amorphous InGaZnO4, Zn atom (neighbours O at 1.92, 1.94, 2.02 and 2.03 Å; nearest metal Ga at 3.06 Å; 2.67 Å from the defect) at interstitial H (charge +1; as a hydroxyl; nearest metals Zn at 2.5 Å, Zn at 2.5 Å, In at 2.6 Å, Zn at 2.7 Å and Ga at 3.1 Å)
functional: HSE06 ΔSCF on r²SCAN geometries
remark: not checked against measurements; a learned potential made the glass; includes a lasting rearrangement of the glass; without the cell's charged background, about 0.2 eV higher per unit of positive charge
core-level Zn 2p binding-energy shift (relative to its element's mean in the defect-free film): -0.46 eV